First-principles data

DFT (LDA) predicts that a two-dimensional structure of PtSe₂ (two layers, parallel, Se over a deeper Se) has an ionization energy of 4.96 eV.

rSCAN predicts that a two-dimensional structure of HfSSe (remark: doubtful) has an ionization energy of 6.12 eV.

rev-vdW-DF2 gives a sheet of PbSe (two layers, parallel, Pb over a hollow) (remark: doubtful) an ionization energy of 6.14 eV.

HSEsol predicts that a two-dimensional structure of GaSe (two layers, turned 180°, Se over a hollow) has an ionization energy of 5.95 eV.